| compound | symmetry | system | functional | remark | E$_f$ [eV] |
|---|---|---|---|---|---|
| K$_3$CoN$_6$O$_{12}$ | Fm$\bar{3}$, No. 202 | neutral O self-interstitial ($\mathrm{O_{i}}$), 44-atom supercell, referenced to the pure elements | hybrid DFT (HSE06) | doubtful: it includes the strain energy of another functional's geometry | 0.3 |